We ran B3LYP-D4/C-PCM on the second saddle point for aqueous scission of the Si-N bond in Si(NHSiH3)(NH2)2-NHSiH3 by OH⁻ in the presence of N(CH3)4⁺ (silicon nitride cluster model) (3 further explicit waters, etchant at 1 mol/L, its parts already together, associative path; at this point: H transfer) and found that its Si–N_LG distance (LG: leaving group) is 1.759 Å and its abs(ν_imag) is 951 cm^-1.
We ran LC-ωPBE-D3(BJ)/SMD//B3LYP-D4 on the aqueous oxidation of the Al-N bond of Al(OH)2(H2O)-NH2 (a cluster model of AlN) by Br2 (3 further explicit waters, etchant at 1 mol/L, multistep oxidation) (remark: this method missed its lab check; a structure keeps a stray imaginary mode; includes the metal's uptake of water; the metal may hold too few waters) and found that its relative Gibbs energy of TS3 (Al-N scission, 25 °C, separated reactants = 0) is 31.6 kJ mol⁻¹.
We ran rev-vdW-DF2 on the dissociation of adsorbed C2H2 into 2 adsorbed CH on Si-terminated HfSi(210) (b < c < a setting) and found that its carbon–carbon distance in the transition structure (bond being broken) is 2.31 Å, its magnitude of the TS imaginary frequency with the slab atoms held fixed is 314 cm^-1, its net charge on the adsorbate at the saddle point (Bader partitioning) is -2.35 e and its ΔE_ZPE‡ for the forward reaction is -0.11 eV.
We ran r2SCAN ΔSCF on r2SCAN+rVV10 geometries on a Cl atom (bonded to Hf, and to Si of the surface; Cl-Hf 2.69 Å, Cl-surface Si 2.26 Å) of intact adsorbed HfCp2Cl2 on dried amorphous SiO2, with strained, exposed Si and 1.4 free OH per nm² (coverage 0.69 per nm²) (remark: not checked against measurements; one small patch, and a learned potential made the glass; the surface is metastable, as it has a lower form) and found that its core-level Cl 2p3/2 binding-energy shift (relative to Cl bonded to Hf in gaseous HfCp2Cl2) is 1.40 eV, its initial-state part of the Cl 2p3/2 shift (relative to Cl bonded to Hf in gaseous HfCp2Cl2) is 2.08 eV and its final-state (screening) part of the Cl 2p3/2 shift (relative to Cl bonded to Hf in gaseous HfCp2Cl2) is -0.68 eV.
We ran optB88-vdW//rev-vdW-DF2 on the bond scission of adsorbed CH2CCH(CH2)O that gives CH2CH(O)CCH* and H* on iridium (100) (remark: not checked against measurements) and found that its ΔrE for separately adsorbed species is -0.25 eV.
When a shorted capacitor of polar (Pca21) Hf0.5Zr0.5O2 (001) between Mo(110) electrodes (8 cation planes thick, ordered alloy, bcc Mo strained to fit the film, abrupt single-domain model, polarization counted from cubic fluorite, with 1/2 O added for each outermost cation at its top interface, at the top electrode) is calculated with TASK on r2SCAN+rVV10 geometries (remark: the same calculation in r2SCAN+rVV10 missed its lab check; includes any change in the interface's bonding), the Φn(P away from electrode) − Φn(P toward electrode) is -0.19 eV.
When the gas-phase protolysis Ru(CH2CHCH2)2(cod) + N2H4 → Ru(CH2CHCH2)(NH2NH)(cod) + CH3CHCH2 (cod: 1,5-cyclooctadiene) is calculated with ωB97X-D3(BJ), the new Ru–N bond length in the first product is 2.07 Å, the Mayer bond order (MBO) of the newly formed Ru–N bond in the first product is 1.29, the Hirshfeld stockholder charge on the first product's ruthenium atom is 0.41 e, the r(H–C) for the bond formed in the second product is 1.10 Å and the Mayer bond order of the new H-C bond in the second product is 0.96.
We ran LDA on Si-doped wurtzite AlN with Si on 6.25% of cation sites and charge-compensating vacancies on 2.08% of cation sites ((0001) film, +2% biaxial strain, Al44Si3N48 SQS cell, homogeneous polarization switching via the h-BN-like structure) (remark: not checked against measurements) and found that its ferroelectric switching barrier is 238.3 meV per formula unit, its energy of the polarization-reversed state with respect to the starting state, for a fixed dopant arrangement is -0.3 meV per formula unit and its c-axis spontaneous polarization, half the polarization change on switching is 127.6 μC/cm².
We ran r2SCAN on an extra Y atom in amorphous HfO2 (charge +3, mean over cells) (remark: a learned potential made the glass) and found that its Bader charge of Y at the start of migration is 2.27 e, its total spin magnetic moment at the initial NEB endpoint is 0.0 μ_B, its minimum Y–neighbour separation at the beginning of the migration path is 2.20 Å and its strain energy of the amorphous host at the initial state of the hop is 4.81 eV.
When the reaction Mo(PhMe)2(g) + chd(g) → Mo(s) + cyclo[CH2CH2CH2CH2CHCH](g) + 7/3 C6H6(g) (chd: 1,3-cyclohexadiene) is calculated with CCSD(T) with measured sublimation enthalpies, the reaction enthalpy ΔH at T = 298 K is -1.69 eV.
When amorphous In-Zn oxide (In:Zn = 1:2) (defect-free) is calculated with r2SCAN ΔSCF (remark: such values missed their lab check; a learned potential made the glass), the change in the mean O 1s − In 3d binding-energy difference relative to crystalline In2O3, mean over 7 quenched samples is -0.01 eV, the shift of the mean BE(O 1s) − BE(In 3d) versus crystalline In2O3, minimum over 7 quenched samples is -0.08 eV, the shift of the mean BE(O 1s) − BE(In 3d) versus crystalline In2O3, maximum over 7 quenched samples is 0.09 eV, the run-to-run scatter (1σ, 7 melt-quench runs) of the change in average ΔEB(O 1s − In 3d) is 0.06 eV, the change in the mean O 1s − Zn 2p binding-energy difference relative to crystalline ZnO, mean over 7 quenched samples is -0.51 eV and the shift of the mean BE(O 1s) − BE(Zn 2p) versus crystalline ZnO, minimum over 7 quenched samples is -0.59 eV.
When an O atom (bonded to 2 In and 2 Zn at 1.91 to 2.24 Å) in amorphous In-Zn oxide (In:Zn = 2:1) (defect-free, quenched sample 7) is calculated with HSE06 on r2SCAN geometries (remark: such values missed their lab check; a learned potential made the glass), the C_Q(¹⁷O) is 2.50 MHz.
When an In atom (bonded to 6 O at 2.05 to 2.22 Å) in amorphous In-Ga-Zn oxide (In:Ga:Zn = 2:1:3) (defect-free, quenched sample 7) is calculated with r2SCAN (remark: such values missed their lab check, which had only other elements; a learned potential made the glass), the ¹¹⁵In quadrupolar coupling constant C_Q is -158 MHz and the electric field gradient asymmetry parameter is 0.56.
We ran rev-vdW-DF2 on the band of the O-H stretch of OH bonded to two Zn (one mode per cell) at the reacting site before the step O-H* + WF6 → O-WF5* + HF on amorphous InGaZnO4 surface with 6.9 OH groups per nm² (computational cell 1.2 nm² in area) (remark: one small patch, and a learned potential made the glass) and found that its avg. bond length (stretching bonds) is 0.982 Å.
When (CH3)2NNH2 adsorbed at Ru(0001) with 3.1 nm⁻² of pre-adsorbed Me-amd (1.59 nm² cell, Me-amd: N,N'-dimethylacetamidinate) is calculated with RPBE//rev-vdW-DF2 (remark: the same calculation in rev-vdW-DF2 missed its lab check on clean surfaces; the clean surface's cell may differ in width), the adsorption energy difference from the bare surface (positive if weaker) is 2.15 eV.
We ran transition-state theory on rev-vdW-DF2//r2SCAN+rVV10 on the etch step *Ga + *PH2 + HCl(g) → *Ga-Cl + PH3(g) (HCl turning PH2 into PH3; once the site has reacted with 2 HCl) on pristine GaP(110) surface (periodic surface cell, 1.25 nm² in area) (remark: not checked against measurements; a lower path may exist; the products lie above the transition state; the saddle may be that of another motion) and found that its log10 of the rate per vacant site in s⁻¹ for barrier crossing from the gas phase, 1 Torr and 25 °C is -2.6, its log10 of the rate per vacant site in s⁻¹ for barrier crossing from the gas phase, 1 Torr and 250 °C is -0.3, its log10 of the rate per vacant site in s⁻¹ for barrier crossing from the gas phase, 1 Torr and 600 °C is 1.2, its log10(k/s⁻¹) from the adsorbed state at 25 °C is 2.3, its log10(k/s⁻¹) from the adsorbed state at 250 °C is 6.9 and its log10(k/s⁻¹) from the adsorbed state at 600 °C is 9.4.
We ran RPBE//rev-vdW-DF2 on the reaction Al(CH3CH(CH2)CH3)2(CH3)* → Al(CH3CH(CH2)CH3)(CH3)* + CH3CH(CH2)CH3* on Al-terminated D023-ZrAl3(110) (remark: no saddle, as the path falls straight to the products) and found that its barrier along the proposed path, relative to the adsorbed reactant is 0.14 eV and its apparent barrier along the proposed path, referenced to the gas-phase reactant is 0.15 eV.
When a substitutional Se on the site of a threefold N with two Si and one Al neighbours, near the Si3N4/polar Al0.25Ga0.75N interface (Al0.25Ga0.75N(0001) metal face/a-Si3N4 interface 1, 1.1 Å into the Si3N4) is calculated with HISS (remark: one site in one model; a metastable level in HSE06; involves a charge at which the stack's own anions bond to each other; the defect moves or rebonds away from this site; the carrier is trapped on other atoms nearby; the same calculation in HSE06 missed its lab check), the (+2/+1) charge transition level above the VBM of Al0.25Ga0.75N is 1.13 eV.
When a C atom (in a molecule with no bond to the surface; bonded to 3 H and Hf) of intact adsorbed Hf(MeCp)2Me(OMe) on hydroxylated α-Al2O3(0001) slab carrying 15.3 bridging OH groups per square nanometer of surface (θ = 0.73 nm⁻²) is calculated with HSE06 ΔSCF on r2SCAN+rVV10 geometries (remark: not checked against measurements), the core-level C 1s binding-energy shift (relative to C bonded to 3 H and Hf in gaseous Hf(MeCp)2Me(OMe)) is -0.55 eV.
When the band of the wag of BH2 bonded to two Ge (one mode per cell) at the reacting site after the step B2H6(g) → BH3* + BH3(g) (at two bonded surface atoms (bare Ge and bare Ge)) on otherwise H-terminated Si(110) (computational cell 1.3 nm² in area) is calculated with PBEsol (remark: not checked against measurements; the product may have lower forms), the infrared band strength per cell for out-of-plane polarisation is 0.2 km/mol.
We ran r2SCAN ΔSCF on r2SCAN+rVV10 geometries on a surface Hf atom (bonded to 6 O, and to O of the adsorbate; 1.9 Å below the adsorbate-free surface's top heavy atom; one of 2 alike) beside the adsorbed product of the step W(CO)6 → W(CO)5* + CO on OH-terminated m-HfO2(-111) (terminal OH: 2.3 nm⁻², bridging OH: 2.3 nm⁻²) (θ = 0.76 nm⁻²) (remark: its lab check passed, but had no case like this; its calibration, in a metal, may not carry over; the product may have lower forms; less sure for a transition metal in a compound) and found that its Hf 4f7/2 BE (vs. E_vac of the adsorbate-free surface, one-point calibration to experiment) is 21.50 eV.
We ran r2SCAN+rVV10 on non-polar orthorhombic (Pbcn) HfO2 with uncompensated vacancies on 3.12% of the O sites (constrained to polar-phase (001) (ε_biaxial = -2%), own most stable orientation, Hf32O62 per cell) (remark: not checked against measurements) and found that its energy referenced to the polar Pca21 film is 56.2 meV per formula unit.
We ran r2SCAN+rVV10 on r2SCAN geometries on one impact of a neutral 5 eV F atom on free monolayer of h-BN (incident along the normal, on a line that passes 0.71 Å from B at the top and 0.73 Å from N at the top, slab at 0 K, at the moment of the greatest force on the projectile) (remark: not checked against measurements; one trajectory, not a mean) and found that its E_pot − E_pot(slab at rest, projectile at ∞) is 2.18 eV.
When the recoil ejection of Ga from the surface of bare GaN(10-10) (kick along the outward normal to the Ga atom, which has 3 Ga-N bonds to the surface and lies 0.26 Å below the highest atom, 0.99 nm² cell at 0 K, one trajectory after a recoil of 10.3 eV) is calculated with r2SCAN molecular dynamics, the atomic-sphere-projected spin magnetic moment of the gallium at 9.87 fs into the trajectory is 0.00 μ_B, the atomic-sphere-projected spin magnetic moment of the gallium at 21.14 fs into the trajectory is 0.28 μ_B, the atomic-sphere-projected spin magnetic moment of the gallium at 34.19 fs into the trajectory is 0.05 μ_B, the atomic-sphere-projected spin magnetic moment of the gallium at 46.35 fs into the trajectory is 0.02 μ_B, the atomic-sphere-projected spin magnetic moment of the gallium at 62.44 fs into the trajectory is 0.02 μ_B and the atomic-sphere-projected spin magnetic moment of the gallium at 79.28 fs into the trajectory is 0.02 μ_B.